First-principles data

LDA gives PbHg6S7 [R3m] (using the PbCd6S7 cell parameters) (remark: doubtful: the gap is so narrow that the bands may be crossed or inverted) a calculated Eg^dir of 0.022 eV. PBE0@PBE gives Na5AuO2S [P4/mmm] (-2.4% biaxial strain in the (001) plane, other dimensions held) a calculated Eg^dir of 4.273 eV. PBE predicts that a sheet of ScSbSe2Te (+1% biaxial strain in its plane) has a calculated Eg^dir of 1.286 eV. HSE06 gives Si3CO8 [C2] a calculated Eg^dir of 7.700 eV. HSE06 predicts that HfGe3O8 [C2/m] has a calculated Eg^dir of 3.845 eV. HSE06@PBE gives GaAlAsSb [R3m] ((0001) plane strained biaxially by -1.5%) a calculated Eg^dir of 1.113 eV. MS2 gives GeAs2S2Te2 [Cm] (remark: doubtful: the gap is so narrow that the bands may be crossed or inverted) a calculated Eg^dir of 0.235 eV. HSE06@PBE gives WMoTeSe3 [P1] (-1% uniaxial strain along [001]) a calculated Eg^dir of 1.530 eV.